Relaxed structures from a DFT study of these cases:
- N on Si's site with added H near the interface of Si3N4 on Si(001)
- N on Si's site near the interface of Si3N4 on Si(001)

They can include metastable forms and reference structures, such as a clean host or a free molecule. Learned potentials proposed many of the starting structures, and made any amorphous part.

A periodic cell (H19N73Si162), relaxed in HSE06:
254
Lattice="11.5491 0 0 0 11.5491 0 0.5542 0.4135 28.1478" pbc="T T T"
N 6.868 3.519 0.035
Si 6.557 8.931 0.029
N 11.409 4.997 0.117
N 6.542 10.618 0.118
H 0.086 5.971 0.271
N 4.044 3.929 0.47
N 4.15 0.205 0.574
Si 9.704 0.437 0.809
Si 9.92 4.53 0.981
Si 9.717 8.461 0.958
Si 2.489 3.448 1.149
Si 5.645 3.782 1.216
Si 2.543 11.503 1.237
Si 2.821 7.699 1.354
Si 5.637 11.388 1.413
Si 5.217 7.809 1.555
Si 9.959 2.341 2.226
Si 2.127 5.633 2.356
Si 9.77 6.365 2.372
Si 5.888 5.782 2.518
Si 9.633 10.178 2.493
Si 5.987 1.89 2.578
Si 2.165 9.615 2.589
Si 2.266 1.785 2.707
Si 5.718 9.65 2.938
Si 8.032 2.121 3.734
Si 0.178 6.011 3.706
Si 0.195 2.108 3.795
Si 7.88 6.011 3.778
Si 0.094 9.836 3.786
Si 3.968 5.734 3.896
Si 7.83 9.804 3.967
Si 4.144 1.892 4.062
Si 3.841 9.696 4.233
Si 7.927 4.037 5.126
Si 0.174 4.065 5.121
Si 0.157 0.182 5.206
Si 7.894 0.228 5.238
Si 0.153 7.869 5.16
Si 4.044 3.887 5.31
Si 3.946 7.655 5.33
Si 7.859 7.834 5.257
Si 4.002 0.084 5.505
Si 9.822 4.004 6.534
Si 9.804 0.128 6.623
Si 2.057 3.981 6.57
Si 6.018 3.981 6.569
Si 2.009 7.787 6.622
Si 5.934 7.78 6.607
Si 9.804 7.778 6.595
Si 6.012 0.137 6.694
Si 2.006 0.154 6.698
Si 9.804 2.104 7.941
Si 2.031 2.105 7.996
Si 5.973 2.097 7.99
Si 2.042 5.873 7.975
Si 5.967 5.873 7.975
Si 9.803 5.855 8.001
Si 2.051 9.709 7.974
Si 5.975 9.697 7.973
Si 9.799 9.705 7.965
Si 4.002 2.096 9.301
Si 7.897 2.095 9.34
Si 4.003 5.898 9.287
Si 4.012 9.693 9.282
Si 11.684 2.098 9.369
Si 7.857 5.845 9.375
Si 11.726 5.833 9.395
Si 7.878 9.669 9.354
Si 11.707 9.677 9.364
Si 4.009 11.645 10.555
Si 7.895 11.672 10.606
Si 11.696 11.667 10.627
Si 3.991 4.018 10.684
Si 4.006 7.781 10.7
Si 7.824 3.956 10.813
Si 11.75 3.956 10.834
Si 7.86 7.746 10.757
Si 11.719 7.747 10.761
Si 2.101 11.654 11.915
Si 5.936 11.668 11.883
Si 9.791 11.639 11.985
Si 9.787 4.02 12.131
Si 2.114 7.74 12.125
Si 5.903 7.733 12.108
Si 9.787 7.739 12.121
Si 2.193 3.943 12.197
Si 5.81 3.939 12.16
Si 9.798 2.019 13.306
Si 2.066 9.777 13.303
Si 5.972 9.786 13.252
Si 2.435 1.887 13.398
Si 5.576 1.894 13.372
Si 9.79 9.723 13.36
Si 5.845 5.841 13.604
Si 2.149 5.861 13.632
Si 9.787 5.889 13.617
N 4.014 1.545 14.241
Si 7.713 1.992 14.515
Si 4.039 9.998 14.526
Si 0.309 1.991 14.581
Si 7.85 9.725 14.672
Si 11.71 9.763 14.705
Si 7.79 5.839 14.944
Si 11.758 5.909 14.996
Si 4.004 5.946 15.172
H 3.917 3.113 15.618
Si 3.996 0.491 15.75
Si 4.095 8.225 15.943
Si 7.861 11.717 15.917
Si 11.626 11.721 16.009
Si 7.833 3.724 16.07
Si 11.74 3.773 16.087
Si 7.754 7.883 16.166
Si 11.84 7.981 16.249
Si 3.972 4.006 16.803
H 9.618 9.815 17.106
Si 2.003 0.334 17.305
Si 5.973 0.288 17.255
Si 9.684 0.689 17.267
Si 9.796 3.151 17.265
Si 9.742 8.326 17.305
Si 5.85 8.605 17.421
Si 2.368 8.731 17.372
Si 6.146 3.299 17.67
Si 1.815 3.389 17.76
N 5.868 10.258 18.037
N 2.175 10.338 18.181
N 6.224 1.613 18.422
N 1.651 1.698 18.442
N 2.783 7.487 18.534
N 5.636 7.523 18.766
N 9.813 4.018 18.85
H 6.437 6.931 18.95
H 11.593 7.253 18.894
H 6.423 10.265 18.894
N 6.663 4.393 18.962
N 1.327 4.594 18.961
Si 4.184 6.907 19.42
N 11.187 9.912 19.38
Si 9.972 11.168 19.367
N 4.03 5.17 19.451
Si 1.372 7.398 19.526
Si 9.873 8.736 19.611
Si 8.239 4.096 19.659
Si 1.302 10.214 19.727
Si 11.331 4.276 19.756
Si 0.817 1.405 20.009
N 8.823 10.098 20.126
N 10.713 0.893 20.171
Si 6.408 1.734 20.187
Si 5.385 4.361 20.203
Si 2.471 4.967 20.271
H 10.087 1.665 20.367
N 1.686 8.807 20.511
N 7.835 2.642 20.584
N 0.518 2.95 20.638
N 5.12 2.761 20.707
N 1.746 6.407 20.818
N 1.638 11.585 20.765
H 4.013 10.283 20.873
N 9.326 7.78 20.979
H 6.157 8.713 21.017
N 8.41 5.064 21.082
N 4.166 7.222 21.195
N 10.96 5.079 21.271
N 5.996 0.604 21.483
Si 2.592 7.79 21.519
H 6.535 5.829 21.64
Si 8.386 9.245 21.585
N 5.785 5.153 21.682
Si 9.61 6.168 21.684
N 6.655 9.279 21.7
N 3.089 4.426 21.809
N 4.007 10.433 21.882
Si 11.259 3.491 22.029
Si 8.323 3.595 21.973
Si 4.902 1.83 22.151
Si 4.282 5.748 22.217
Si 2.668 11.513 22.212
N 3.187 1.613 22.35
Si 5.721 10.613 22.277
N 9.797 2.765 22.355
H 11.597 8.765 22.486
Si 2.515 3.141 22.821
H 11.021 11.586 22.806
N 11.312 7.97 23.044
N 2.408 8.115 23.107
N 0.834 3.064 23.204
N 8.98 9.553 23.226
N 9.285 6.433 23.414
N 8.019 3.814 23.684
N 5.449 2.041 23.817
Si 9.822 8.095 23.822
N 2.097 10.873 23.786
N 10.891 11.54 23.814
N 8.232 0.954 23.866
Si 9.124 2.419 23.886
N 4.217 5.968 23.926
Si 1.115 7.449 23.93
N 6.068 10.836 23.993
N 1.371 5.81 24.111
H 4.418 7.939 24.246
Si 9.232 11.087 24.183
Si 2.667 9.285 24.304
Si 6.597 0.892 24.448
N 3.086 3.54 24.369
H 0.609 5.3 24.546
Si 8.397 5.328 24.47
N 4.299 8.849 24.68
Si 12.007 2.764 24.83
Si 2.834 5.212 24.757
Si 0.801 11.559 24.768
N 7.043 6.289 24.89
N 10.3 2.534 25.048
Si 5.491 5.643 25.022
Si 4.465 2.795 25.067
N 1.408 8.466 25.313
Si 5.566 9.78 25.274
N 1.301 1.499 25.531
N 10.102 8.409 25.544
N 5.231 4.141 25.789
N 11.958 4.095 25.904
N 8.803 10.834 25.855
N 9.118 4.885 26.005
N 11.887 10.733 26.141
N 6.579 1.006 26.192
Si 10.316 3.729 26.241
Si 11.661 9.056 26.247
N 3.93 1.726 26.314
N 6.987 8.832 26.278
Si 6.775 7.066 26.444
Si 8.821 9.223 26.35
N 2.819 5.335 26.499
N 4.76 10.577 26.516
N 5.198 6.513 26.573
Si 2.312 1.712 26.942
Si 5.041 0.627 27.002
H 4.044 10.033 26.973
Si 7.997 11.926 27.038
Si 4.446 5.056 27.076
Si 1.426 4.565 27.17
H 10.252 3.229 27.616
Si 8.584 5.071 27.675
N 7.793 6.574 27.692
Si 11.992 11.077 27.822
N 9.027 1.305 27.917
N 2.07 3.172 27.942
N 11.596 9.256 28.013
N 2.032 11.879 27.996
H 7.764 2.967 28.129
H 8.392 7.302 28.067
H 2.991 8.291 28.072
N 8.841 8.99 28.057

A periodic cell (H19N73Si162, charge -1, net moment 1 μB), relaxed in HSE06:
254
Lattice="11.5491 0 0 0 11.5491 0 0.5542 0.4135 28.1478" pbc="T T T"
N 6.871 3.538 0.034
Si 6.562 8.948 0.031
N 11.416 5.014 0.101
N 6.558 10.635 0.124
H 0.101 5.986 0.253
N 4.046 3.946 0.464
N 4.161 0.228 0.576
Si 9.713 0.46 0.79
Si 9.931 4.559 0.978
Si 9.718 8.475 0.96
Si 2.492 3.47 1.14
Si 5.646 3.809 1.21
Si 2.553 11.528 1.238
Si 2.825 7.739 1.339
Si 5.649 11.418 1.41
Si 5.216 7.845 1.553
Si 9.968 2.376 2.207
Si 2.134 5.673 2.335
Si 9.779 6.401 2.36
Si 5.891 5.818 2.502
Si 9.635 10.218 2.467
Si 5.993 1.928 2.571
Si 2.175 9.654 2.581
Si 2.273 1.82 2.702
Si 5.72 9.69 2.93
Si 8.039 2.184 3.713
Si 0.192 6.075 3.683
Si 0.204 2.174 3.776
Si 7.882 6.069 3.754
Si 0.104 9.908 3.752
Si 3.971 5.792 3.878
Si 7.832 9.873 3.94
Si 4.151 1.953 4.053
Si 3.847 9.759 4.223
Si 0.184 4.138 5.096
Si 7.936 4.106 5.103
Si 0.17 7.949 5.114
Si 0.168 0.252 5.175
Si 7.898 0.298 5.208
Si 7.864 7.908 5.215
Si 4.051 3.954 5.296
Si 3.955 7.72 5.309
Si 4.009 0.149 5.492
Si 6.029 4.065 6.547
Si 9.832 4.103 6.507
Si 9.816 7.89 6.525
Si 9.814 0.219 6.577
Si 2.061 4.065 6.55
Si 2.014 7.873 6.587
Si 5.948 7.864 6.572
Si 2.01 0.233 6.673
Si 6.023 0.216 6.67
Si 9.816 2.191 7.893
Si 2.046 5.971 7.943
Si 5.984 5.97 7.941
Si 9.817 6 7.927
Si 2.057 9.791 7.944
Si 5.992 9.779 7.943
Si 9.812 9.806 7.909
Si 2.036 2.187 7.968
Si 5.986 2.181 7.962
Si 4.013 6.016 9.243
Si 4.023 9.781 9.24
Si 4.011 2.196 9.264
Si 7.92 2.197 9.297
Si 11.682 2.2 9.329
Si 7.896 6.004 9.309
Si 11.71 5.99 9.336
Si 7.909 9.777 9.307
Si 11.702 9.786 9.321
Si 4.02 0.186 10.504
Si 7.921 0.222 10.566
Si 11.694 0.217 10.59
Si 4.002 4.137 10.622
Si 7.903 4.112 10.697
Si 11.698 4.107 10.726
Si 4.02 7.893 10.679
Si 7.88 7.886 10.734
Si 11.73 7.887 10.744
Si 5.953 0.223 11.823
Si 2.108 0.214 11.86
Si 2.112 4.178 12.03
Si 5.922 4.175 11.979
Si 9.802 11.708 11.969
Si 9.799 4.081 12.104
Si 9.8 7.803 12.111
Si 2.131 7.922 12.113
Si 5.92 7.917 12.089
Si 2.365 2.143 13.142
Si 5.68 2.151 13.105
Si 9.805 2.073 13.31
Si 9.797 9.783 13.347
Si 5.934 9.965 13.302
Si 2.126 9.958 13.351
Si 5.869 6.001 13.509
Si 9.808 5.923 13.609
Si 2.168 6.022 13.555
N 4.03 2.214 13.744
Si 7.693 2.01 14.492
Si 0.348 2.024 14.553
H 4.036 2.85 14.552
Si 7.854 9.766 14.665
Si 11.724 9.797 14.69
Si 4.051 10.382 14.674
Si 7.783 5.837 14.902
Si 11.803 5.915 14.972
Si 4.037 6.08 15.047
Si 4.12 8.414 15.901
Si 7.819 11.728 15.934
Si 11.682 11.731 15.999
Si 7.812 3.707 16.077
Si 11.796 3.76 16.108
Si 7.762 7.869 16.116
Si 11.856 7.98 16.218
Si 4.023 0.63 16.389
Si 3.999 3.089 16.809
H 9.623 9.797 17.126
Si 9.805 3.149 17.246
Si 9.705 0.683 17.252
Si 9.745 8.302 17.273
Si 5.893 8.511 17.443
Si 2.369 8.666 17.391
Si 6.056 11.644 17.493
Si 1.968 11.741 17.473
Si 6.208 3.061 17.735
Si 1.803 3.156 17.829
N 6.116 10.062 18.233
N 2.087 10.194 18.297
N 2.766 7.402 18.533
N 6.466 1.436 18.57
N 1.471 1.527 18.56
H 6.311 6.543 18.637
N 5.637 7.303 18.671
N 9.807 3.96 18.869
H 11.591 7.148 18.874
H 6.876 10.002 18.92
N 6.671 4.265 18.969
N 1.345 4.434 18.982
N 4.029 5.056 19.444
Si 4.175 6.786 19.377
Si 9.901 11.131 19.396
Si 1.359 7.297 19.525
N 11.111 9.87 19.45
Si 9.811 8.687 19.593
Si 8.245 4.029 19.698
Si 11.326 4.191 19.772
Si 1.222 10.107 19.813
Si 0.688 1.29 20.121
N 8.719 10.031 20.09
Si 5.379 4.249 20.187
N 10.585 0.79 20.342
Si 6.479 1.645 20.291
Si 2.486 4.855 20.261
H 9.97 1.568 20.555
N 1.611 8.683 20.558
N 7.851 2.614 20.69
N 5.132 2.653 20.717
N 0.449 2.862 20.692
N 1.757 6.295 20.804
H 4.008 10.212 20.901
N 1.551 11.479 20.862
N 9.311 7.749 20.989
N 8.405 5.044 21.099
H 6.125 8.632 21.083
N 4.163 7.144 21.166
N 10.959 5.045 21.273
Si 2.582 7.684 21.52
N 6.021 0.537 21.569
H 6.527 5.751 21.577
Si 8.357 9.198 21.588
N 5.791 5.063 21.662
Si 9.611 6.141 21.685
N 3.1 4.343 21.816
N 6.632 9.199 21.76
N 3.999 10.385 21.905
Si 8.305 3.607 22.035
Si 11.247 3.483 22.069
Si 4.889 1.764 22.174
Si 4.296 5.675 22.193
Si 2.651 11.449 22.241
Si 5.711 10.549 22.32
N 3.173 1.549 22.376
N 9.785 2.799 22.436
H 11.607 8.697 22.434
Si 2.51 3.085 22.841
H 11.026 11.569 22.81
N 11.318 7.947 23.049
N 2.423 8.059 23.111
N 0.829 3.037 23.234
N 8.983 9.54 23.22
N 9.29 6.416 23.422
N 7.988 3.812 23.746
N 5.442 2.014 23.832
Si 9.826 8.084 23.817
N 2.102 10.825 23.82
N 10.897 11.53 23.82
N 8.227 0.942 23.881
Si 9.102 2.417 23.94
N 4.234 5.928 23.904
Si 1.115 7.413 23.931
N 6.064 10.799 24.028
N 1.375 5.774 24.099
Si 9.236 11.076 24.179
H 4.432 7.913 24.263
Si 2.668 9.234 24.311
N 3.09 3.509 24.38
Si 6.59 0.863 24.452
H 0.619 5.257 24.535
Si 8.403 5.331 24.492
Si 2.845 5.185 24.739
N 4.298 8.816 24.708
Si 0.807 11.535 24.775
Si 11.987 2.736 24.852
N 7.05 6.294 24.902
Si 5.501 5.631 25.015
N 10.282 2.509 25.103
Si 4.473 2.781 25.075
N 1.403 8.424 25.32
Si 5.558 9.756 25.306
N 1.3 1.478 25.541
N 10.101 8.399 25.545
N 5.238 4.133 25.792
N 11.956 4.08 25.909
N 8.81 10.828 25.856
N 9.134 4.901 26.025
N 11.898 10.71 26.146
N 6.578 0.996 26.195
N 3.933 1.717 26.32
Si 10.318 3.73 26.267
N 6.984 8.832 26.291
Si 11.664 9.036 26.251
Si 8.823 9.219 26.35
N 2.822 5.33 26.482
Si 6.769 7.067 26.451
N 4.758 10.562 26.546
N 5.194 6.511 26.563
Si 2.316 1.711 26.943
Si 5.045 0.621 27.007
H 4.028 10.035 27.001
Si 8.005 11.931 27.032
Si 4.445 5.057 27.066
Si 1.43 4.568 27.16
H 10.267 3.264 27.654
Si 8.591 5.091 27.687
N 7.786 6.584 27.704
Si 12 11.074 27.821
N 9.035 1.325 27.896
N 2.075 3.179 27.939
N 11.603 9.251 28.019
N 2.038 11.884 28.002
H 7.761 2.984 28.124
H 8.38 7.319 28.075
H 3.001 8.343 28.058
N 8.843 8.996 28.058

A periodic cell (H19N73Si162, charge -1, net moment 1 μB), relaxed in HSE06:
254
Lattice="11.5491 0 0 0 11.5491 0 0.5542 0.4135 28.1478" pbc="T T T"
N 6.869 3.53 0.034
Si 6.56 8.94 0.03
N 11.412 5.008 0.108
N 6.552 10.626 0.123
H 0.094 5.98 0.262
N 4.045 3.942 0.465
N 4.155 0.214 0.576
Si 9.709 0.449 0.797
Si 9.927 4.547 0.981
Si 9.719 8.468 0.958
Si 2.491 3.462 1.143
Si 5.644 3.799 1.212
Si 2.548 11.516 1.239
Si 2.822 7.723 1.346
Si 5.643 11.403 1.412
Si 5.215 7.829 1.554
Si 9.964 2.361 2.213
Si 2.131 5.658 2.346
Si 9.775 6.386 2.368
Si 5.888 5.803 2.51
Si 9.634 10.199 2.479
Si 5.989 1.912 2.571
Si 2.169 9.636 2.588
Si 2.271 1.806 2.701
Si 5.72 9.671 2.935
Si 8.033 2.158 3.717
Si 0.186 6.049 3.696
Si 0.201 2.147 3.779
Si 7.88 6.045 3.766
Si 0.097 9.874 3.771
Si 3.969 5.768 3.888
Si 7.832 9.841 3.955
Si 4.147 1.927 4.055
Si 3.844 9.73 4.229
Si 0.179 4.104 5.105
Si 7.93 4.075 5.111
Si 0.16 7.911 5.143
Si 0.163 0.225 5.183
Si 7.893 0.271 5.215
Si 7.861 7.874 5.241
Si 4.046 3.924 5.301
Si 3.949 7.692 5.323
Si 4.004 0.122 5.495
Si 9.826 4.056 6.514
Si 9.808 0.189 6.586
Si 2.058 4.026 6.558
Si 6.022 4.026 6.556
Si 2.011 7.836 6.609
Si 5.94 7.828 6.594
Si 9.808 7.833 6.57
Si 2.006 0.202 6.681
Si 6.016 0.185 6.678
Si 9.808 2.155 7.915
Si 9.804 9.777 7.917
Si 5.977 2.144 7.976
Si 2.032 2.151 7.982
Si 2.042 5.923 7.959
Si 5.975 5.923 7.958
Si 9.808 5.916 7.972
Si 2.054 9.763 7.958
Si 5.981 9.751 7.957
Si 4.005 2.147 9.283
Si 7.907 2.15 9.318
Si 11.68 2.154 9.348
Si 7.871 5.913 9.348
Si 4.006 5.96 9.263
Si 7.902 9.748 9.314
Si 4.016 9.761 9.264
Si 11.693 9.756 9.326
Si 11.72 5.902 9.372
Si 4.013 0.157 10.553
Si 7.9 0.185 10.593
Si 11.697 0.18 10.614
Si 3.995 4.078 10.652
Si 4.012 7.849 10.671
Si 7.89 7.835 10.706
Si 11.702 7.836 10.714
Si 7.844 4.02 10.776
Si 11.738 4.02 10.799
Si 2.098 0.193 11.909
Si 5.945 0.205 11.878
Si 5.941 7.868 12.039
Si 9.794 11.683 11.976
Si 2.176 4.026 12.142
Si 5.837 4.02 12.1
Si 9.791 4.047 12.12
Si 9.791 7.778 12.106
Si 2.091 7.873 12.061
Si 5.57 2.008 13.346
Si 9.8 2.049 13.319
Si 9.79 9.759 13.345
Si 2.108 9.876 13.313
Si 5.933 9.884 13.265
Si 2.45 2.001 13.372
Si 2.098 5.986 13.505
Si 5.915 5.967 13.466
Si 9.796 5.908 13.61
N 4.017 1.754 14.198
Si 7.703 2.005 14.521
Si 0.325 2.01 14.585
Si 7.842 9.76 14.649
Si 4.039 10.329 14.582
Si 11.72 9.788 14.677
Si 4.02 6.341 14.801
Si 7.783 5.846 14.923
Si 11.782 5.916 14.986
H 3.973 4.307 15.928
Si 4.103 8.453 15.876
Si 7.825 11.721 15.933
Si 3.993 0.908 15.969
Si 11.656 11.718 16.007
Si 7.814 3.72 16.087
Si 11.782 3.769 16.114
Si 7.755 7.892 16.125
Si 11.845 7.991 16.219
Si 3.981 3.146 16.91
H 9.616 9.806 17.121
Si 9.691 0.683 17.256
Si 9.801 3.156 17.262
Si 9.741 8.313 17.28
Si 5.952 11.759 17.342
Si 2.019 0.269 17.363
Si 5.861 8.566 17.408
Si 2.368 8.702 17.368
Si 6.189 3.138 17.743
Si 1.801 3.22 17.839
N 5.952 10.169 18.114
N 2.145 10.267 18.227
N 6.378 1.487 18.517
N 1.514 1.572 18.517
N 2.777 7.439 18.513
H 6.361 6.695 18.716
N 5.633 7.402 18.684
N 9.81 3.987 18.872
H 11.597 7.197 18.874
H 6.648 10.161 18.864
N 6.677 4.322 18.98
N 1.336 4.495 18.988
Si 4.181 6.843 19.383
N 11.149 9.888 19.408
Si 9.929 11.143 19.379
N 4.034 5.115 19.458
Si 1.373 7.346 19.511
Si 9.844 8.704 19.594
Si 8.247 4.058 19.694
Si 11.328 4.223 19.776
Si 1.268 10.16 19.752
Si 0.723 1.323 20.078
N 8.764 10.05 20.096
Si 6.455 1.673 20.249
Si 5.383 4.298 20.196
N 10.624 0.814 20.299
Si 2.484 4.911 20.264
H 10.004 1.588 20.512
N 1.656 8.745 20.519
N 7.847 2.623 20.656
N 5.131 2.696 20.713
N 0.464 2.886 20.674
N 1.756 6.354 20.802
N 1.588 11.52 20.819
H 4.012 10.241 20.888
N 9.325 7.759 20.985
N 8.411 5.051 21.105
H 6.139 8.665 21.054
N 4.17 7.188 21.172
N 10.964 5.057 21.283
N 6.013 0.564 21.539
Si 2.592 7.74 21.508
H 6.533 5.78 21.609
Si 8.372 9.215 21.579
N 5.788 5.1 21.677
Si 9.616 6.151 21.69
N 6.644 9.231 21.733
N 3.091 4.383 21.815
N 4.003 10.405 21.894
Si 8.311 3.599 22.018
Si 11.25 3.481 22.058
Si 4.895 1.792 22.164
Si 4.29 5.713 22.198
Si 2.657 11.476 22.223
Si 5.716 10.573 22.301
N 3.179 1.577 22.365
N 9.789 2.783 22.414
H 11.6 8.726 22.447
Si 2.512 3.11 22.831
H 11.021 11.581 22.808
N 11.315 7.959 23.043
N 2.415 8.088 23.1
N 0.831 3.046 23.225
N 8.982 9.546 23.22
N 9.291 6.424 23.424
N 8 3.812 23.73
N 5.444 2.025 23.828
Si 9.825 8.09 23.817
N 2.101 10.848 23.804
N 10.894 11.535 23.817
N 8.228 0.947 23.879
Si 9.11 2.417 23.926
N 4.225 5.95 23.912
Si 1.116 7.43 23.923
N 6.065 10.813 24.014
N 1.374 5.791 24.101
Si 9.234 11.08 24.179
H 4.424 7.923 24.254
Si 2.667 9.257 24.302
N 3.089 3.524 24.375
Si 6.591 0.874 24.451
H 0.614 5.278 24.534
Si 8.402 5.331 24.486
Si 2.84 5.198 24.743
N 4.297 8.829 24.694
Si 11.995 2.747 24.845
Si 0.805 11.546 24.77
N 7.048 6.292 24.898
Si 5.496 5.638 25.015
N 10.289 2.518 25.088
Si 4.47 2.788 25.072
N 1.406 8.442 25.311
Si 5.56 9.765 25.292
N 1.301 1.487 25.539
N 10.102 8.404 25.544
N 5.235 4.138 25.789
N 11.957 4.088 25.907
N 8.808 10.83 25.856
N 9.129 4.897 26.021
N 11.896 10.719 26.143
N 6.577 0.998 26.195
Si 11.664 9.044 26.246
N 3.932 1.722 26.319
Si 10.319 3.732 26.259
N 6.985 8.832 26.286
Si 8.823 9.22 26.35
Si 6.771 7.067 26.448
N 2.82 5.334 26.488
N 4.758 10.567 26.533
N 5.194 6.514 26.566
Si 2.314 1.712 26.943
Si 5.042 0.622 27.005
H 4.032 10.032 26.987
Si 8.001 11.927 27.034
Si 4.444 5.059 27.068
Si 1.429 4.569 27.163
H 10.264 3.253 27.642
Si 8.588 5.084 27.685
N 7.787 6.58 27.701
Si 11.997 11.075 27.82
N 9.03 1.317 27.905
N 2.073 3.178 27.939
N 11.6 9.252 28.014
N 2.035 11.882 28
H 7.762 2.977 28.126
H 8.383 7.312 28.073
H 2.993 8.323 28.066
N 8.843 8.992 28.057
